| formula | case | theory | remark | result |
|---|---|---|---|---|
| F/α-cristobalite SiO2(101) at a coverage of 4.9 nm⁻² | etch step (*O)3SiF + FNO(g) → (*O)2SiF2 + *ONO (FNO breaking the Si-O back bond), 1.63 nm² cell | transition-state theory on rev-vdW-DF2//r2SCAN+rVV10 | r2SCAN+rVV10 missed its lab check on barriers; a lower path may exist | log10 of the reaction rate per free site in s⁻¹ from the gas phase at 1 Torr and 25 °C -7.3; log10 of the reaction rate per free site in s⁻¹ from the gas phase at 1 Torr and 250 °C -3.6; log10 of the reaction rate per free site in s⁻¹ from the gas phase at 1 Torr and 600 °C -1.5; log10 k (k in s⁻¹, reaction from the adsorbed state, 25 °C) -0.4; log10 k (k in s⁻¹, reaction from the adsorbed state, 250 °C) 4.5 |
| clean, stepped (001) surface of silicon (2×1, SB steps, rebonded edge) | reaction Si3H8(g) → SiH(SiH3)2* + H* (dissociative adsorption) at two neighbouring rebonded atoms at a step's foot (bare Si and bare Si), 4.73 nm² cell | transition-state theory on HSE06-D3(BJ)//r2SCAN+rVV10 | r2SCAN+rVV10 missed its lab check on barriers; other bonds change too; the steps were kept buckled, though a level form with spins is lower in some methods | log10 of the reaction rate per free site in s⁻¹ from the gas at 1 Torr and 1000 °C 4.5; log10 of the surface reaction rate constant in s⁻¹, starting from the adsorbed state, at 400 °C 11.4; log10 of the surface reaction rate constant in s⁻¹, starting from the adsorbed state, at 600 °C 11.7; log10 of the surface reaction rate constant in s⁻¹, starting from the adsorbed state, at 800 °C 11.9; log10 of the surface reaction rate constant in s⁻¹, starting from the adsorbed state, at 1000 °C 12.0 |